DFT results

With PBEsol, we obtain for As2Hg3In3PSe3 (Cm, monoclinic) (+4.5% biaxial strain in the (010) plane) a strain energy of 32.93 meV/atom and a mean biaxial stress (tension positive) of 4.081 GPa.
With MACE-MPA-0 (machine-learned potential), we obtain for CGe3 (R-3m, rhombohedral) (+2.4% biaxial strain in the (0001) plane) a strain energy of 7.237 meV/atom and a mean biaxial stress (tension positive) of 2.823 GPa.